First-principles data

Cu2 O4 Pd1 Pt1 [P2/m, #10] by BEEF-vdW => mean density of states in a window of roughly ±0.2 eV centred on EF 0.773 states/eV per atom
Sr2Rh2Ni [Immm] by DFT (LDA) => mean density of states in a window of roughly ±0.2 eV centred on EF 0.946 states/eV per atom
TlGeTe3 [P21/m] by LAK (remark: doubtful: the cell's symmetry or starting geometry may have kept it from a lower structure) => mean density of states in a window of roughly ±0.2 eV centred on EF 0.306 states/eV per atom
Mg2Si3 [Pnnm] by DFT (LDA) (remark: doubtful) => mean density of states in a window of roughly ±0.2 eV centred on EF 0.432 states/eV per atom
TaTiCo4Mo2 [P-4m2] by DFT (PBEsol) => mean density of states in a window of roughly ±0.2 eV centred on EF 0.996 states/eV per atom
Ta7 W1 [Cmmm, #65], +1% uniaxial strain along [100] by OFR2 => mean density of states in a window of roughly ±0.2 eV centred on EF 1.224 states/eV per atom
RaSr2RhO5 [Immm] by DFT (r2SCAN) (remark: doubtful: the average over energy may be far from the value at the Fermi level itself, and can even change the other way) => mean density of states in a window of roughly ±0.2 eV centred on EF 0.486 states/eV per atom
ordered Mg1.5Zn0.5Au [Cmmm, #65] by DFT (LDA) => mean density of states in a window of roughly ±0.2 eV centred on EF 0.270 states/eV per atom